Mg4SnGeSi2N8 in P1; PBE (remark: doubtful: it includes the strain energy of another functional's geometry); energy of mixing from Mg2GeSiN4 and Mg2SnSiN4 in the Pc structure: 1.223 meV/atom